SrNb4O6 (P4/mmm), crystal structure from r2SCAN | LAK | ρ₀λ product along a (constant mean free path approximation) 18.4 ×10⁻¹⁶ Ω m² | product of bulk resistivity and electron mean free path for current along c, with constant mean free path 836 ×10⁻¹⁶ Ω m² | resistivity scaling figure of merit ρλ (constant-λ approximation, from orientation-averaged σ) 27.3 ×10⁻¹⁶ Ω m²
B2 MgRh | LAK (remark: not checked against measurements) | ρ₀ × λ, isotropic constant electron mean free path 7.73 ×10⁻¹⁶ Ω m²
Al2Y (Fd-3m), crystal structure from r2SCAN | hybrid DFT (HSE06) | ρ₀ × λ, isotropic constant electron mean free path 18.2 ×10⁻¹⁶ Ω m²
orthorhombic Mo2C, after r2SCAN structural relaxation, unit cell with a < c < b | LAK | ρ₀λ product along a (constant mean free path approximation) 9.65 ×10⁻¹⁶ Ω m² | ρλ along the b axis at constant λ 13.9 ×10⁻¹⁶ Ω m² | product of bulk resistivity and electron mean free path for current along c, with constant mean free path 9.41 ×10⁻¹⁶ Ω m² | resistivity scaling figure of merit ρλ (constant-λ approximation, from orientation-averaged σ) 10.7 ×10⁻¹⁶ Ω m²